Simulation summary

Rb2LiLaH6 [Fm-3m], (311) facet
functional: r²SCAN
remark: perhaps lowered by a distortion
surface energy: 0.3 J/m²

CdSi12O24 [Pm]
functional: HSE06
computed band gap: 3.9 eV

HgAl2S3 [P-3m1], (0001) facet
functional: r²SCAN
surface energy: 0.0 J/m²

L12 Ni3Pd [Pm-3m], (110) surface
functional: r²SCAN
work function: 4.5 eV

Ba2YBiO6 [R-3]
functional: the study of doping limits (r2SCAN, against HSE06's band edges)
p-type doping limit above the valence-band top: 1.15 eV
n-type doping limit below the conduction-band bottom: 0.58 eV

Nb4O3N [Pm-3n]
functional: r²SCAN
formation energy: -2.0 eV per atom

Ta4Pd [Fmmm]
functional: r²SCAN
formation energy: -0.1 eV per atom

SrPbW2O8 [I-4]
functional: HSE06
computed least direct gap: 5.17 eV
computed band gap with spin-orbit coupling: 4.45 eV

SrIr3GaAl2 [P4/nmm]
functional: r2SCAN+rVV10
formation energy: -0.8 eV per atom

Mn11Pd21 [P4/mmm]
functional: r²SCAN
largest atomic moment: 4.26 μB
magnetisation: 0.52 T
size of the spin polarisation at Fermi level: 16 %
lead of parallel spins over the best other order: -91 meV per magnetic atom
measured: ordered moment = 4 μB (for Mn, neutron diffraction)

La2LuZr4S10 [Cm]
functional: r²SCAN
formation energy: -2.1 eV per atom

Sc6Nb2C7 [Fm-3m]
functional: r2SCANh
remark: the magnetic order is undecided
net magnetic moment: 0.1 μB per atom

Y8Ru3Pt21 [Fm-3m]
functional: r²SCAN
shear modulus: 79 GPa
Young's modulus: 206 GPa

MgZnGe2AsP3 [P1]
functional: r2SCAN+rVV10
bulk modulus: 76 GPa

sulvanite-type copper vanadium telluride [P-43m]
functional: r²SCAN
density: 6.06 g/cm³
energy above competing phases: -49 meV/atom
cohesive energy: 3.48 eV/atom

SrBeSbH [P3m1]
functional: r²SCAN
formation energy: -0.7 eV per atom

ZnBeSi2N4 [Pc]
functional: HSEsol
net magnetic moment: 0.0 μB per atom

AgCo2Se4 [Fd-3m]
functional: r2SCAN+rVV10
remark: with most of the surface rearranged
elongation of the equilibrium shape: 1
flatness of the equilibrium shape: 1
mean surface energy of the equilibrium shape: 0.89 J/m²
formation energy of a 5 nm particle: -0.162 eV per atom
sphericity of the equilibrium shape: 0.97

Na2InGaSe4 [P2/m]
functional: r²SCAN
formation energy: -1.0 eV per atom

Sr2Zr2V2O11 [R32]
functional: derived from HSE06, and from the study of self-trapping (r2SCAN, with the carrier's self-interaction removed), with any spin-orbit correction
computed band gap, with any spin-orbit shift, less the depth of the self-trapped electron's level: 2.31 eV

BaSrAs [R-3m]
functional: rev-vdW-DF2, with faces that a learned potential relaxed and DFT didn't
formation energy of a 5 nm particle, from slabs that a learned potential relaxed and DFT didn't: -0.753 eV per atom

ZnAlP3 [Pnn2]
functional: r²SCAN
volume: 20 Å³ per atom

Cd3TeSe2 [I-4m2]
functional: r2SCAN+rVV10
volume: 30 Å³ per atom

K3Ir9In3Sn8 [R32]
functional: r²SCAN
bulk modulus: 45 GPa